{"formula": "H4 Mg4 P3 Ra4 Sb1", "sg": "P3m1", "xc": "HSE06", "energy of mixing from RaMgPH and RaMgSbH in the P3m1 structure [meV/atom]": 7.691}